Calculated properties

* rhombohedral rubidium lead trichloride (R-3): ωB97X calculated band gap 8.95 eV
* tetragonal osmium tetroxide (I-42m): GW (G0W0 from HSE06) calculated band gap 6.96 eV
* orthorhombic Cu2SnTe3 (Imm2), pressurized to 3 GPa: v2-sregTM calculated band gap 0.00 eV
* trigonal NbMoSi2C4 (P3m1), P3m1 configuration, 10% heteroatomic pairs: HSE06 hybrid DFT calculated band gap 0.00 eV
* In2GaAl2N5 (I-4m2): r²SCAN0 calculated band gap 3.07 eV
* Y2AsBi (P4/mmm), on the lattice of Y2AsSb: sX-LDA calculated band gap 0.00 eV
* monoclinic phosphorus pentachloride (P2_1/c): DFT-LDA calculated band gap 2.15 eV
* trigonal ordered NbReS2.5Te1.5 (P3m1), -1% isotropic strain within the (0001) plane: PBEsol+DMFT calculated band gap 0.00 eV
* tetragonal Ru3CoAl4 (I4/mmm): HSEsol calculated band gap 0.00 eV
* TiNiSi3 (Cmmm): DFT (PBEsol) calculated band gap 0.00 eV
* Ba2ZnSeO6 (Fm-3m): HSE06 hybrid DFT calculated band gap 1.46 eV
* monoclinic Fe2Pd5 (C2/c): PBEsol+DMFT calculated band gap 0.00 eV
* monoclinic Sb3S4 (C2/m): vdW-DF-cx calculated band gap 0.00 eV
* cubic Cs3SF (Pm-3m): GW (G0W0 from r²SCAN) calculated band gap 3.80 eV
* triclinic Ag3AuO6 (P1): DFT (PBEsol) calculated band gap 0.41 eV
* monoclinic Ba3In2Ge4 (C2/m): DFT (PBEsol) calculated band gap 0.00 eV
* Ti6Sb2O (C2/m): HSE06 hybrid DFT calculated band gap 0.00 eV
* Ag2HfSO6 (Fm-3m), at 2.5 GPa: r²SCANh calculated band gap 3.62 eV
* tetragonal BaCdBiH (P4/nmm), in the BaCdBiF lattice: HSE06 hybrid DFT calculated band gap 0.73 eV
* hexagonal zirconium monotelluride (P6_3mc): MS2 calculated band gap 0.00 eV
* trigonal SnMg7S6Se2 (P3m1): r²SCANh calculated band gap 1.78 eV
* orthorhombic C7BrF4N (Pna2_1): r²SCAN+D3(BJ)+SOC calculated band gap 3.51 eV
* Ta4TiV3Fe4 (P2/m): r2SCAN meta-GGA calculated band gap 0.00 eV
* monoclinic BaZnIn (C2/m): WC calculated band gap 0.00 eV